Ru(Me-amd)2(CO)2 adsorbed on Ru(0001) precovered with 1.3 Me-amd per nm², 1.59 nm² cell, Me-amd: N,N'-dimethylacetamidinate
functional: RPBE//rev-vdW-DF2
remark: the same calculation in rev-vdW-DF2 missed its lab check on clean surfaces; the search may have missed a lower arrangement of the layer
adsorption energy (negative if bound): -0.05 eV
change in adsorption energy from the clean surface (positive if weaker): 0.74 eV